Computed values

Q: What does r²SCAN give for ZnIn4As4Te (Cc, No. 9)?
A: The bulk modulus B_0 is 54 GPa.

Q: What does r²SCAN give for a N interstitial in MgAl3 intermetallic (Pm-3m, No. 221)?
A: The binding energy of an extra nitrogen atom to the host lattice is 0.87 eV, the effective volume of one added nitrogen atom is 12.6 Å³ and the change in total magnetization of the cell upon insertion of one N atom is 0.00 Bohr magnetons.

Task: estimate the r²SCAN result for Sc2Fe2RuAl intermetallic (C2/m, No. 12).
Answer: mass per unit volume 5.79 g/cm^3, formation energy with respect to competing phases 37 meV atom⁻¹, cohesive energy 4.94 eV atom⁻¹ and Fermi-level density of states 0.68 per eV per atom

Q: What does the study of adsorption in HSE06+D4 (starting from r²SCAN+rVV10's structures) give for a (100)-oriented surface of barium aluminum nitride (Ba3AlN3) (P21/c, No. 14)?
A: The O adsorption energy (HSE06+D4) is 0.34 eV, the S adsorption energy (HSE06+D4) is -2.33 eV and the difference in adsorption energies ΔE_ads(O) − ΔE_ads(S) from D4-corrected HSE06 is 2.67 eV.

Task: estimate the r²SCAN result for Pt2NiAl intermetallic (P4/mmm, No. 123).
Answer: volume per atom 13.5 A^3/atom

Task: estimate the DD-r²SCANH with spin-orbit coupling result for pyrite-type GeN2.
Answer: theoretical energy gap 4.09 eV

Task: estimate the r²SCAN+rVV10 result for SnHPO3 (Cc).
Answer: E_ST(h⁺) 0.52 eV and self-trapped hole level depth 1.87 eV

Task: estimate the r²SCAN+rVV10 result for the FeB-type thorium monosilicide (211) surface.
Answer: E_surf 1.46 J m⁻²

Task: estimate the HSE06 result for Ba8Hf3Sb4O24 (Cmmm, No. 65).
Answer: theoretical energy gap 4.86 eV

Q: What does RPBE give for the (11-22) surface of Zr3Ta6C8 (P-31m)?
A: The RPBE ΔE_ads(*C) is 0.64 eV.

Task: estimate the HSE06 result for K3VO3(O2) (Cm, No. 8).
Answer: theoretical energy gap 4.77 eV

Q: What does r²SCAN give for the RbKTa2Te2O12 (110) surface (C2221, No. 20)?
A: The E_surf is 1.04 J m⁻².

Task: estimate the G0W0 with spin-orbit coupling result for GeAs2O7 (P1, No. 1).
Answer: theoretical energy gap 5.55 eV

Q: What does derived from HSE06, and from the study of self-trapping (r²SCAN, with the carrier's self-interaction removed), with any spin-orbit correction give for SnSi2O6 (C2)?
A: The theoretical energy gap, corrected for any spin-orbit coupling, minus the depth of the self-trapped electron state below the CBM is 3.62 eV.

Q: What does r²SCAN give for La8O8NS2F (P2/m, No. 10)?
A: The theoretical energy gap is 2.45 eV.

Q: What does r²SCAN give for Pr4Ru3Rh12Hg9B8 (Cmmm, No. 65)?
A: The crystal elongation from the Wulff construction is 1.09, the equilibrium crystal shape (ECS) flatness is 2.8, the percentage of total facet area from the dominant form in the equilibrium morphology is 59 %, the mean surface energy of the equilibrium morphology is 0.78 J m⁻², the energy of formation of a 5 nm nanocrystal is -0.350 eV atom⁻¹ and the sphericity of the Wulff shape is 0.75.

Q: What does a fit to the RPA's screening (on r²SCAN's bands) give for Li5Ag5Sc6In4O20 (C2/m, No. 12)?
A: The inverse screening length is 1.39 Å⁻¹.

Task: estimate the r²SCAN result for Sc2Re3Os intermetallic (P63/mmc, No. 194).
Answer: theoretical energy gap 0.00 eV

Q: What does r²SCAN give for CsPd4Se2Cl4 (I-4m2, No. 119)?
A: The formation energy per atom is -0.75 eV atom⁻¹.

Task: estimate the r²SCAN result for (SF6)(F2) (R-3, No. 148).
Answer: r2SCAN electronic dielectric constant 1.80

Task: estimate the r²SCAN+U result for Ba2Fe2As4O11 (I4/mcm, No. 140).
Answer: net spin moment 0.00 Bohr magnetons per atom

Q: What does r²SCAN give for sodium copper silicide (NaCu2Si2) (I4/mmm, No. 139)?
A: The net spin moment is 0.00 Bohr magnetons per atom.

Task: estimate the r²SCAN result for vanadium chromium hydride (V6Cr3H) (P1, No. 1) (spin polarization neglected).
Answer: volume per atom 11.5 A^3/atom

Task: estimate the r²SCAN+rVV10 result for a (101)-oriented surface of vanadium chromium phosphide (VCrP) (Pnma, No. 62).
Answer: E_surf 2.22 J m⁻²